Simulation summary

## GaN, ruthenium on the gallium site, charge +2, spin 1/2, about Cs symmetry, nucleus: N with 1 Ru at 1.88 Å and 3 Ga at 2.02 to 2.07 Å, 1.88 Å from the atom with the most spin
r2SCAN on HSE06 geometries results
e²Qq/h (¹⁴N): 1.22 MHz
Voronoi spin population of the atom: 0.064 electrons